Computed values

HfZrTi2Si8 in Pmm2, neutral Ti vacancy (site 1 of 2), 48-atom cell, from the pure elements by r²SCAN -> defect formation energy 3.09 eV
CrMnV3(001) slab in #63, 4.0 Å thick by r2SCAN+rVV10 -> calculated bandgap 0.00 eV